{"formula": "SnCdAg2S2Se2", "sg": "Fmm2, #42", "xc": "PBEsol+D3(BJ)", "remark": "doubtful: it includes the strain energy of another functional's geometry", "E_form [eV per atom]": -0.2}
{"formula": "Cs2Sr2PBi", "sg": "P4mm, #99", "xc": "SevenNet-l3i5 (machine-learned potential)", "E_form [eV per atom]": -0.7}
{"formula": "Bi3Al2Ga", "sg": "Imm2, #44", "xc": "AM05", "computed energy gap [eV]": 0.0}
{"formula": "RuCu8", "sg": "I4/mmm", "case": "at 6 GPa", "xc": "N12", "V/N [A^3/atom]": 11}
{"formula": "Au2Ca4AsP", "sg": "P2/m, #10", "xc": "DFT (PBEsol)", "V/N [A^3/atom]": 26}
{"formula": "K2SiCl6", "sg": "Fm-3m, #225", "case": "with the lattice vectors of Rb2SiCl6", "xc": "HSE06 hybrid DFT", "computed energy gap [eV]": 4.7}
{"formula": "Sn5Si7", "sg": "P3m1, #156", "xc": "r2SCAN meta-GGA", "remark": "doubtful", "lattice thermal conductivity parallel to c (300 K) [W/(m·K)]": 6.984, "orientation-averaged phonon thermal conductivity at 300 K for isotopically pure material [W/(m·K)]": 18.90}
{"formula": "CoV2", "sg": "I4/mcm, #140", "case": "with the lattice vectors of Ta2Co", "xc": "HSE06 hybrid DFT", "DOS near EF (about ±0.2 eV) [states/eV per atom]": 0.926}
{"formula": "BiGaPt2Zr2", "sg": "I-42d, #122", "xc": "DFT (PBEsol)", "remark": "without LO-TO splitting", "top zone-centre optical mode [cm-1]": 228}
{"formula": "RhCo3As4", "sg": "Pm, #6", "xc": "r2SCAN meta-GGA", "E_form [eV per atom]": -0.3}
{"formula": "Cd3ZnP8", "sg": "P1, #1", "xc": "DFT (PBEsol)", "V/N [A^3/atom]": 22}
{"formula": "GaAl2N2P", "sg": "P3m1", "case": "-1.5% uniaxial strain along [11-20]", "xc": "SevenNet-l3i5 (machine-learned potential)", "V/N [A^3/atom]": 14}